First-principles data

formula	method	Ti-O distance in the transition state (breaking bond) [Å]	magnitude of the transition state's imaginary frequency (rigid slab) [cm-1]	net Bader charge on the adsorbate in the transition state [e]	zero-point correction to the forward barrier [eV]
reaction Ti(CH3CH(CH3)O)4* → Ti(CH3CH(CH3)O)3* + CH3CH(CH3)O* on Si-terminated C49-TiSi2(021) (axes a < c < b)	rev-vdW-DF2	2.93	104	-0.83	-0.02